Computed values

Rb2MoCl4Br2 [I4/mmm, no. 139]
functional: MACE-MPA-0 (machine-learned potential)
frequency of the lowest Γ-point optical mode (negative values denote imaginary frequencies): 13.46 cm⁻¹

ZrMo2O8 [Pmn21], +1.6% biaxial strain in the (001) plane, other dimensions held
functional: DFT-PBEsol
theoretical minimum direct band gap: 3.351 eV